- reaction RuCp2* → Ru(Cp)* + (Cp)* on Ru(0001) precovered with 1.9 (Cp) per nm², surface cell area 1.59 nm²: harmonic transition-state theory on rev-vdW-DF2 (remark: this method missed its lab check on clean surfaces' barriers; DFT didn't follow the whole path; may be too fast, as any rise to the separated fragments isn't counted) log10 of the forward rate constant in s⁻¹ at 200 °C -0.5, log10 of the forward rate constant in s⁻¹ at 300 °C 1.8, log10 of the forward rate constant in s⁻¹ at 400 °C 3.4, log10 of the probability of reaction per impinging gas molecule at 300 °C, provided the layer does not block it -9.5
- a-Al2O3 slab with 7.2 surface OH per nm², reaction O-H* + MoCl5 → O-MoCl4* + HCl at a full inhibitor layer of acetylacetone (enol) (bound by Hacac + OH* → C5H7O2* + H2O; 3.6 per nm²), 1.11 nm² supercell: optB88-vdW//r2SCAN+rVV10 (remark: not checked against measurements; a surface atom is drawn up, over an unknown barrier; an unconfirmed saddle; one patch of a glass that a learned potential made; the slab has a lower form) transition-state level, with the zero of energy at the separated reactants 0.83 eV, transition-state energy difference between the inhibited and uninhibited surfaces (inhibited − uninhibited, each at its best site) 2.06 eV
- a-SiO2 slab with 4.1 surface OH per nm², reaction O-H* + Hf(MeCp)2Me2 → O-Hf(MeCp)Me2* + MeCpH (Hf(MeCp)2Me2 = dimethylbis(methylcyclopentadienyl)hafnium), 1.45 nm² supercell: rev-vdW-DF2//r2SCAN+rVV10 (remark: not checked against measurements; one patch of a glass that a learned potential made; the slab has a lower form) energy of the adsorbed products relative to the separated reactants -0.95 eV, reaction energy between isolated reactants and isolated products -0.23 eV, reaction energy for desorption of the gaseous product 0.72 eV
- wurtzite GaN in No. 186, native N interstitial (N_{i}), charge 0, spin 1/2, about Cs symmetry, nucleus: Ga with 4 N at 1.97 to 2.07 Å, 3.41 Å from the atom with the most spin: r2SCAN on HSE06 geometries CQ(⁶⁹Ga) 16.5 MHz, net unpaired spin inside the atomic Voronoi polyhedron -0.003 electrons